Computed values

We ran r2SCAN on the point defect Re(Zr) in ZrN (Fm-3m, #225) (remark: not checked against measurements) and found that its solution energy (against bulk Re and bulk Zr) is 4.99 eV. When gas-phase ligand exchange between RuCl4 and SiH(CH3)3 to form RuHCl3 and SiCl(CH3)3 is calculated with PW6B95-D3(BJ)//ωB97X-D3(BJ) (remark: not checked against measurements; a ground state's spin is unsure), the reaction enthalpy at 298 K is -90.1 kJ/mol. When the (Be(C) + V(C)) complex in cubic diamond (C) (lowest-energy configuration for each charge state) is calculated with HSE06, the transition level above the valence band top at a hydrostatic volume change of -1.5% (0/-1) is 2.022 eV, the transition level above the valence band top at a hydrostatic volume change of +1.5% (0/-1) is 1.967 eV, the transition level above the valence band top at -2% biaxial strain in the (001) plane in the most favourable orientation (0/-1) is 1.841 eV, the transition level above the valence band top at +2% biaxial strain in the (001) plane in the most favourable orientation (0/-1) is 1.617 eV, the transition level above the valence band top at -1% strain under uniaxial stress along [110] in the most favourable orientation (0/-1) is 1.935 eV and the transition level above the valence band top at +1% strain under uniaxial stress along [110] in the most favourable orientation (0/-1) is 1.873 eV. When the (La(Al) + Cu(i)) complex in alpha-Al2O3 (R-3c, #167) (charge 0, spin 1/2, about C1 symmetry, nucleus: Al with 6 O at 1.77 to 2.11 Å, 4.08 Å from the atom with the most spin) is calculated with DD-PBE0 on HSE06 geometries (remark: this charge is never the stable one; the isotropic part lacks core polarization), the isotropic ²⁷Al hyperfine coupling a is 30.5 MHz and the axial ²⁷Al hyperfine coupling b (A∥ = a + 2b) is 1.58 MHz. We ran BEEF-vdW on rev-vdW-DF2 geometries on an ordered monolayer of the carboxylic acid C11H5F17O2 (R-COOH → RCOO* + ½ H2, R = 1H,1H,2H,2H-perfluorodecyl) on pristine (0001) facet of Ti (remark: not checked against measurements; r2SCAN+rVV10's magnetism here may be an artefact; a small difference, which magnifies errors; at one density or more, a carboxylate has bent over, and binds through its carbon too; at one density or more, without spin, though the layer may be magnetic) and found that its reaction energy per added molecule (on going from 2.25 to 2.69 per nm², negative if favourable) is -5.3 eV and its reaction energy per added molecule (on going from 2.69 to 3.37 per nm², negative if favourable) is -5.4 eV. We ran rev-vdW-DF2 on Al(CH3)F2/Rh(100) (remark: some starts fell apart, so it may be short-lived) and found that its shortest bond from adsorbate Al to surface Rh is 2.53 Å, its shortest bond from adsorbate F to surface Rh is 2.32 Å, its Al-C bond length within the adsorbate is 1.96 Å, its C-H bond length within the adsorbate is 1.10 Å and its Al-F bond length within the adsorbate is 1.74 Å. When the reaction CpH* → (Cp)* + H* on Ni-terminated δ-Ni2Si(100) (axes b < a < c) precovered with 15.3 Si per nm² (1.05 nm² cell) is calculated with rev-vdW-DF2 (remark: this method missed its lab check on clean surfaces' barriers), the activation barrier from the adsorbed reactant is 1.26 eV, the energy of the transition state relative to the gas-phase reactant is -0.08 eV and the energy of the transition state less that on the clean surface, both relative to the gas is 1.02 eV. We ran HSE06 on the (B(Ga) + Ca(Ga)) complex in hexagonal GaN (0 charge state, S = 1/2, symmetry close to Cs) and found that its net spin on all the B atoms is 0.00 electrons, its net spin on all the Ca atoms is 0.00 electrons, its net spin on all the Ga atoms is -0.01 electrons and its net spin on all the N atoms is 1.02 electrons. When the reaction Ir(CH2CHCH2)3* → Ir(CH2CHCH2)2(CH2CHCH)* + H* on Ir(111) precovered with 5.0 O per nm² (1.61 nm² cell) is calculated with harmonic transition-state theory on RPBE//rev-vdW-DF2 (remark: the barrier may be far too high, as the top wasn't joined to the reactant; the barrier may be too low, as DFT didn't follow the whole path; no saddle, as the path falls straight to the products; may be too fast, as any rise to the separated fragments isn't counted; the reactant is unbound in this method, so this means little), the log10 of the forward rate constant in s⁻¹ (200 °C) is 1.5, the log10 of the forward rate constant in s⁻¹ (300 °C) is 3.4 and the log10 of the forward rate constant in s⁻¹ (400 °C) is 4.8. When the (S(O) + H(i)) complex in beta-Ga2O3 (on O bonded to 3 Ga at 1.91 Å on average, magnetization 0 μB per cell at charge +3 and 1 μB per cell at charge +2) is calculated with HISS (remark: a lower electronic state was found; one charge is never the lowest (negative U); the pair isn't bound at some charges; one vibration describes it poorly; from an extrapolated curve; such values missed their lab check), the Huang Rhys factor (charge +2, from the geometry of charge +3) is 73. When the band of the W-F stretch of F bonded to W (the lower in wavenumber of 2 such; one mode per cell) at the reacting site after the step O-H* + O-WF5* → (O)2WF4* + HF (earlier: WF6 binds at O-H and loses F as HF) on amorphous InGaZnO4 with 6.9 OH per nm² (1.2 nm² cell) is calculated with PBEsol (remark: not checked against measurements; one small patch, and a learned potential made the glass; the product may have lower forms), the infrared intensity (per cell, field normal to the surface) is 14 km/mol. We ran RPBE//rev-vdW-DF2 on an adlayer of acac on Pt(111) (1.29 nm² cell, acac: acetylacetonate) (remark: not checked against measurements; at best metastable in rev-vdW-DF2) and found that its mean formation energy per adsorbate (6.2 per nm², against CH4(g), H2O(g) and H2(g)) is 8.55 eV. We ran LDA on Mg-Ta co-doped wurtzite GaN with 4.17% Mg and 2.08% Ta on the cation sites (0 GPa, one Ga45Mg2TaN48 quasirandom supercell, spatially uniform +P to −P switching through P6_3/mmc) (remark: not checked against measurements) and found that its switching barrier is 427.0 meV per formula unit, its energy of the reversed state relative to the start, with the dopants left in place is 0.5 meV per formula unit and its spontaneous polarization (half the charge switched along c) is 134.8 μC/cm². When the HF-induced splitting of the Si–N bond in a water-solvated silicon nitride cluster (Si(NH2)3-NH2) (with 2 extra explicit water molecules and 1 M etchant, via an associative route) is calculated with ωB97M-V/SMD//B3LYP-D4 (remark: this method missed its lab check; ωB97M-V's Si-N barriers are far below those from measured etch rates), the gas-phase electronic part of the Gibbs energy barrier at 25 °C is -4.2 kJ/mol, the continuum solvation part of the Gibbs energy barrier at 25 °C is 31.9 kJ/mol, the zero-point part of the Gibbs energy barrier at 25 °C is -10.3 kJ/mol, the thermal enthalpy part of the Gibbs energy barrier at 25 °C is 2.6 kJ/mol and the entropic (-TΔS) part of the Gibbs energy barrier at 25 °C is -5.7 kJ/mol. When the reaction 1/2 H2(g) → H(surface) on H/Mo(100) with 20.2 H atoms nm⁻² adsorbed on the originally clean surface (in-plane supercell area: 0.79 nm2) is calculated with r²SCAN+rVV10 (remark: this method missed its lab check; r2SCAN+rVV10's magnetism here may be an artefact), the mean reaction energy (from zero up to this coverage) is -0.69 eV and the mean reaction energy (from 15.2 per nm² up to this coverage) is -0.68 eV. We ran harmonic transition-state theory on optB88-vdW//rev-vdW-DF2 on the reaction RuF5* → RuF4* + F* on Ru/Si-terminated CsCl-type RuSi(110) precovered with 3.1 N(CH3)2 per nm² (0.97 nm² cell) (remark: the same calculation in rev-vdW-DF2 missed its lab check on clean surfaces' barriers; an adsorbed state may be short-lived; the saddle has no imaginary mode on a rigid slab; may be too fast, as any rise to the separated fragments isn't counted) and found that its log10 of the forward rate constant in s⁻¹ (200 °C) is 10.6, its log10 of the forward rate constant in s⁻¹ (300 °C) is 10.9 and its log10 of the forward rate constant in s⁻¹ (400 °C) is 11.2. We ran rev-vdW-DF2 on the band of the C-C stretch of CH3 bonded to C (mixed with the C-C stretch of C bonded to three C and Ru; the lower in wavenumber of 2 such; one mode per cell) at the reacting site after the step Ru(dmbd)(CO)3 → Ru(dmbd)(CO)2* + CO* (dmbd = 2,3-dimethylbutadiene) on pristine Al(111) slab (slab model with a cell area of 1.1 nm²) (remark: not checked against measurements; the product may have lower forms) and found that its infrared intensity (per cell, field normal to the surface) is 0.6 km/mol. We ran r2SCAN on the point defect O(P) in ordered Ga0.75Al0.25P (P-43m, #215) (alloy with ordered site occupancies) (remark: this charge state isn't settled) and found that its distance from the O atom to its nearest neighbour, Al (charge +1) is 1.87 Å, its displacement of the O atom from the lattice site (charge +1) is 0.36 Å, its distance from the O atom to its nearest neighbour, Al (charge 0) is 1.85 Å, its displacement of the O atom from the lattice site (charge 0) is 0.56 Å, its distance from the O atom to its nearest neighbour, Al (charge -1) is 1.76 Å and its displacement of the O atom from the lattice site (charge -1) is 0.79 Å. When an O atom (bonded to 3 In and 1 Zn; 3.84 Å from the defect) at an O vacancy holding one H (charge -1; as H on metal; the missing O was bonded to 4 In; nearest metals In at 1.9 Å, In at 2.0 Å, In at 2.3 Å, In at 2.9 Å and Zn at 3.7 Å) in amorphous In-Zn-O with In:Zn = 5:1 is calculated with r2SCAN (remark: such values missed their lab check; a learned potential made the glass; it may ionize in a larger cell; metals trap two of the electrons, and in HSE06 such forms are almost never as stable as charge +1), the quadrupole coupling C_Q of ¹⁷O is -1.46 MHz and the field-gradient asymmetry η is 0.07. We ran r2SCAN on an O atom (bonded to 3 Ga; 3.64 Å from the defect) at an O vacancy (charge 0; the missing O was bonded to 3 Ga; nearest metals Ga at 1.9 Å, Ga at 2.2 Å, Ga at 2.4 Å, Ga at 2.6 Å and Ga at 3.9 Å) in amorphous In-Ga-O with In:Ga = 1:5 (remark: such values missed their lab check; a learned potential made the glass; the sign means little, as η is near 1) and found that its quadrupole coupling C_Q of ¹⁷O is 4.20 MHz and its field-gradient asymmetry η is 0.93. We ran HSE06 on the (B(Al) + N(i)) complex in wurtzite AlN (P63mc, #186) (charge +1, spin 1, about Cs symmetry, nucleus: Al with 4 N at 1.84 to 2.02 Å, 2.02 Å from the atom with the most spin) (remark: the ground state is unsure; the isotropic part lacks core polarization) and found that its principal ²⁷Al hyperfine value (smallest in size) is 0.10 MHz, its principal ²⁷Al hyperfine value (middle in size) is 0.81 MHz and its principal ²⁷Al hyperfine value (largest in size) is 7.10 MHz. We ran r2SCAN on an O atom (bonded to 1 Ga and 2 Zn; to 2 Ga and 1 Zn without the defect; 3.69 Å from the defect) at interstitial H (charge -1; as a hydroxyl; nearest metals Ga at 2.4 Å, Zn at 2.5 Å, Zn at 2.5 Å, Ga at 2.8 Å and Ga at 3.0 Å) in amorphous Ga-Zn oxide (Ga:Zn = 1:1) (remark: such values missed their lab check; a learned potential made the glass; metals trap two of the electrons) and found that its quadrupole coupling C_Q of ¹⁷O is -3.36 MHz and its field-gradient asymmetry η is 0.37. We ran r2SCAN on an O atom (bonded to 4 In at 2.09 to 2.28 Å) in amorphous In-Zn-O with In:Zn = 2:1 (defect-free quenched configuration #6) (remark: such values missed their lab check; a learned potential made the glass) and found that its quadrupole coupling C_Q of ¹⁷O is -2.39 MHz and its field-gradient asymmetry η is 0.79. When gaseous Fe(acac) (name: (acetylacetonato)iron) is calculated with G0W0@ωB97X-D3(BJ)//ωB97X-D3(BJ) (remark: not checked against measurements; a ground state's spin is unsure), the binding energy of occupied level 13 (counted from the highest, with levels of like energy grouped) is 13.1 eV, the binding energy of occupied level 14 (counted from the highest, with levels of like energy grouped) is 13.3 eV, the binding energy of occupied level 15 (counted from the highest, with levels of like energy grouped) is 13.8 eV, the binding energy of occupied level 16 (counted from the highest, with levels of like energy grouped) is 13.9 eV, the binding energy of occupied level 17 (counted from the highest, with levels of like energy grouped) is 14.0 eV and the binding energy of occupied level 18 (counted from the highest, with levels of like energy grouped) is 14.3 eV. We ran HISS on an O dangling bond (backed by one Si) with added CH3 near the interface of SiO2 on Si0.75Ge0.25(001) strained to Si (in the amorphous SiO2, 5.4 Å away from interface 1) (remark: one site in one model; the site was built around H, so may be tight; a lower structure may be missing; not checked against measurements) and found that its passivation reaction energy (negative if exothermic) exchanging atoms with graphite and H2 molecules (Fermi level at mid-gap of Si0.75Ge0.25) is -2.41 eV and its passivation reaction energy (negative if exothermic) from CH4, releasing 1/2 H2 (Fermi level at mid-gap of Si0.75Ge0.25) is -0.96 eV. When the gas-phase ligand exchange In(CH3)3 + BBr3 → In(CH3)2Br + BBr2CH3 is calculated with ωB97M-V//ωB97X-D3(BJ) (remark: not checked against measurements), the reaction enthalpy at 298 K is -131.4 kJ/mol, the Gibbs energy of reaction at 100 °C and 1 bar is -131.9 kJ/mol, the Gibbs energy of reaction at 200 °C and 1 bar is -131.8 kJ/mol, the Gibbs energy of reaction at 300 °C and 1 bar is -131.7 kJ/mol and the Gibbs energy of reaction at 400 °C and 1 bar is -131.5 kJ/mol. When the reaction Cu(hfac)(cod)* → Cu(cyclo[CH2CH2CHCHCH2CHCHCH])(hfac)* + H* on Al-terminated θ-CuAl2(001) precovered with 1.6 hfac per nm² (1.83 nm² cell, cod: 1,5-cyclooctadiene, hfac: hexafluoroacetylacetonate) is calculated with harmonic transition-state theory on rev-vdW-DF2 (remark: this method missed its lab check on clean surfaces' barriers; the barrier may be far too high, as the path may not begin at the reactant's lowest pose; the surface itself rearranges; the layer rearranges into a higher form than its reference, and a lower one may exist; the barrier may be too low, as DFT didn't follow the whole path; may be too fast, as any rise to the separated fragments isn't counted), the log10 of the reaction probability per collision from the gas (300 °C, if the layer doesn't block it) is -0.9. When the etch step (*N)2SiF2 + HCl(g) → (*N)SiClF2 + *NH (HCl breaking the Si-N back bond; once the site has reacted with 1 HF; the site also has a dative bond to *NH2) on β-Si3N4(0001) with 6.0 F and 6.0 NH per nm² (1.50 nm² cell) is calculated with r²SCAN+rVV10 (remark: charges from the smooth valence density), the total Bader charge of the atoms that came from the gas (at the transition state) is -0.12 e. We ran DD-RSH-CAM on the point defect Fe(Mg) in ordered Mg0.5Zn0.5O (Pmc21, #26) (alloy with ordered site occupancies) (remark: this method missed its lab check) and found that its highest stable charge is 1 e and its lowest stable charge is 0.00 e. We ran HISS on interstitial Si near the interface of SiO2 on Si(001) (model 3) (2.3 Å deep in a-SiO2 from interface 1, 2 O + 2 Si bonded in charge state +2, 3 Si bonded in charge state -2) (remark: one site in one model; one charge is only metastable; its depth differs with its charge; the same calculation in HSE06 missed its lab check) and found that its transition level above valence band of Si (-1/-2) is 2.65 eV. When gaseous AlF3(thf) (name: trifluoro(tetrahydrofuran)aluminium) is calculated with G0W0@ωB97X-D3(BJ)//ωB97X-D3(BJ) (remark: not checked against measurements), the binding energy of occupied level 8 (counted from the highest, with levels of like energy grouped) is 15.2 eV, the binding energy of occupied level 9 (counted from the highest, with levels of like energy grouped) is 15.3 eV, the binding energy of occupied level 10 (counted from the highest, with levels of like energy grouped) is 15.9 eV, the binding energy of occupied level 11 (counted from the highest, with levels of like energy grouped) is 16.4 eV, the binding energy of occupied level 12 (counted from the highest, with levels of like energy grouped) is 16.5 eV and the binding energy of occupied level 13 (counted from the highest, with levels of like energy grouped) is 16.7 eV. When Bi on Se's site in MgZnSe2 (P-4m2) (an ordered alloy) is calculated with HSE06 (remark: not checked against measurements), the zero phonon line (hole capture at charge -1) is 1.79 eV, the relaxation energy (hole capture at charge -1) is 0.49 eV, the mean phonon energy (hole capture at charge -1) is 28 meV, the lower bound on the Huang Rhys factor (hole capture at charge -1) is 17.2, the classical barrier to nonradiative capture (hole capture at charge -1) is 0.86 eV and the emission peak if radiative (hole capture at charge -1) is 1.30 eV.